formula  case  method  remark  shortest center-to-ligand Al-Cl distance [Å]  longest Al–Cl distance from the central atom to a ligand [Å]  Al–N interatomic distance (central atom to ligand) [Å]  Cl–Al–Cl valence angle [degrees]  smallest Cl–Al–N valence angle [degrees]  largest Cl–Al–N bond angle [degrees]
gaseous AlCl2(iPr-amd)⁻  doublet, anion of: dichloro(N,N'-diisopropylacetamidinato)aluminium  ωB97X-D3(BJ)  the ion is at best metastable  2.167  2.180  1.834  105  118  120